DFT results

crystal	space group	theory	result
Ag2AuSc	I4/mmm	LDA	DOS within ~0.2 eV of EF 0.408 states/eV per atom; avg. Fermi velocity vF 5.284 10⁵ m/s
CdO	Fm-3m	LDA	DOS within ~0.4 eV of EF 0.305 states/eV per atom